PBEsol predicts that the Ag_In defect in ZrIn6 in Fm-3m (1 in 24) has a density of electronic states g(E) within roughly 0.4 eV on either side of the Fermi level of 0.501 states/eV per atom.
TPSS gives MgRh2 in Fd-3m a density of electronic states g(E) within roughly 0.4 eV on either side of the Fermi level of 1.042 states/eV per atom.
v2-sregTM predicts that a neutral Ba vacancy in Ba2CaBiO6 in R-3 (30-atom cell) has a density of electronic states g(E) within roughly 0.4 eV on either side of the Fermi level of 0.975 states/eV per atom.
LDA predicts that Ge2TeSe6 in C2/m has a density of electronic states g(E) within roughly 0.4 eV on either side of the Fermi level of 0.244 states/eV per atom.